{"compound": "Mg3Se4Zn", "space_group": "Pmn21, #31", "method": "r2SCAN+rVV10", "shear modulus G [GPa]": 19, "Young's modulus of elasticity [GPa]": 50}
{"compound": "MgZn2Te3", "space_group": "I-4m2", "method": "DD-RSH-CAM with spin-orbit coupling", "calculated DD-RSH-CAM Eg(min. direct) − Eg(fundamental) [eV]": 0.00}
{"compound": "Li2N4Zr3", "space_group": "R-3m, #166", "method": "r²SCAN", "compression modulus [GPa]": 183}
{"compound": "Ba4Nb12O19", "space_group": "Pmmm, #47", "method": "r²SCAN", "E_f [eV atom⁻¹]": -2.68}
{"compound": "AsGe2KO12Sr2Y2", "space_group": "Ibca, #73", "system": "Ge-site Ga (Ga_Ge)", "method": "r2SCAN, against HSE06's band edges", "deepest defect energy level (above the VBM or below the CBM, whichever is closer) [eV]": 1.61, "acceptor energy level EA measured from the top of the valence band [eV]": 1.61}
{"compound": "Mg3N2Ti4", "space_group": "P63/mmc, #194", "method": "r²SCAN", "shear modulus G [GPa]": 75, "Young's modulus of elasticity [GPa]": 181}
{"compound": "Ge15HgPoSb32Zn15", "space_group": "P-4, #81", "method": "HSEsol", "calculated VBM–CBM gap [eV]": 0.16}
{"compound": "FGeN", "space_group": "P-3m1, #164", "method": "a fit to the RPA's screening (on r2SCAN's bands)", "inverse screening length [Å⁻¹]": 1.31}